DFT results

* Ta3MoS8 (space group Cm): PBE+D3(BJ) density 6.775 g/cm³, mean distance to the nearest neighbour 2.437 Å, lattice constant a 12.45 Å, lattice constant b 6.531 Å, lattice constant c 5.665 Å, β of the conventional cell 107.6 °
* (001) MnP-type chromium monophosphide surface, slab thickness = 8.9 Å: DFT-PBE (remark: doubtful) mean distance to the nearest neighbour 2.310 Å, distance between the film's outermost nuclei 8.271 Å, shortest distance between two atoms 2.294 Å
* Fe1 Ge1 Te4 Tl2 (space group #121): SevenNet-l3i5 (machine-learned potential) (remark: without LO-TO splitting) highest zone-center phonon 198 cm⁻¹
* Co1 Pt1 Si2, slab model of the (010) surface, ~12 Å thick, indexed on the ordered crystal's axes, outermost Pt replaced by Ir: DFT-PBEsol density of states within about 0.2 eV of the Fermi level 0.347 states/eV per atom